Simulation summary

NiCeP (P6_3/mmc) by r2SCAN => maximum local magnetic moment 0.88 Bohr magnetons, saturation magnetization 0.22 T, Fermi-level spin polarization magnitude 65 %, magnetic energy difference ΔE = E_other − EFM (lowest-energy other order) 9 meV per magnetic atom
SnZnNiMn6 (P3m1) by r2SCAN => maximum local magnetic moment 3.85 Bohr magnetons, saturation magnetization 0.00 T, Fermi-level spin polarization magnitude 0.0 %, magnetic energy difference ΔE = E_other − EFM (lowest-energy other order) -170 meV per magnetic atom
CrLaTeO6 (P312) by r2SCAN => maximum local magnetic moment 2.40 Bohr magnetons, saturation magnetization 0.00 T, magnetic energy difference ΔE = E_other − EFM (lowest-energy other order) -7 meV per magnetic atom
Al3Ga2Co4Mn6 (I4/mmm) by r2SCAN (remark: the magnetic order is undecided) => maximum local magnetic moment 3.79 Bohr magnetons, saturation magnetization 0.25 T, Fermi-level spin polarization magnitude 2 %, magnetic energy difference ΔE = E_other − EFM (lowest-energy other order) -138 meV per magnetic atom
Sr2TcO4 (I4/mmm) by r2SCAN => maximum local magnetic moment 1.47 Bohr magnetons, saturation magnetization 0.00 T, magnetic energy difference ΔE = E_other − EFM (lowest-energy other order) -320 meV per magnetic atom
Mn2Fe9Co9 (P4/mmm) by r2SCAN => maximum local magnetic moment 3.34 Bohr magnetons, saturation magnetization 2.39 T, Fermi-level spin polarization magnitude 33 %, magnetic energy difference ΔE = E_other − EFM (lowest-energy other order) 84 meV per magnetic atom
Mn3SiH (P4mm) by r2SCAN => maximum local magnetic moment 2.55 Bohr magnetons, saturation magnetization 0.00 T, Fermi-level spin polarization magnitude 0.0 %, magnetic energy difference ΔE = E_other − EFM (lowest-energy other order) -12 meV per magnetic atom
Mn2Ni2CuGa (I4mm) by r2SCAN => maximum local magnetic moment 3.84 Bohr magnetons, saturation magnetization 1.41 T, Fermi-level spin polarization magnitude 8 %, magnetic energy difference ΔE = E_other − EFM (lowest-energy other order) 11.2 meV per magnetic atom
MnCl (Pm-3m) by r2SCANh => maximum local magnetic moment 4.18 Bohr magnetons, saturation magnetization 0.00 T, magnetic energy difference ΔE = E_other − EFM (lowest-energy other order) -66 meV per magnetic atom
RbFeF3 (Cmmm) by r2SCAN+U => maximum local magnetic moment 3.49 Bohr magnetons, saturation magnetization 0.00 T, magnetic energy difference ΔE = E_other − EFM (lowest-energy other order) -37 meV per magnetic atom [measured: RbFeF3 (Pm-3m): ordered moment 4.6 μB (for Fe); RbFeF3 (phase not stated): saturation moment per atom 0.103 μB (1.46 K, weak spontaneous moment)]
AlCo3 (Fm-3m) by r2SCAN => maximum local magnetic moment 2.10 Bohr magnetons, saturation magnetization 1.26 T, Fermi-level spin polarization magnitude 58 %, magnetic energy difference ΔE = E_other − EFM (lowest-energy other order) 95 meV per magnetic atom